At the r2SCAN+rVV10 level, a free-standing (-111) film of 6 cation layers cut from monoclinic (P21/c) HfO2 (bare, doped with 1 Ba for Hf and 1 O vacancy per 44 Å² cell, dopants in the outermost cation layer) (remark: this method missed its lab check) shows a segregation energy from the film's middle (negative if favorable) of -3.325 eV per Ba.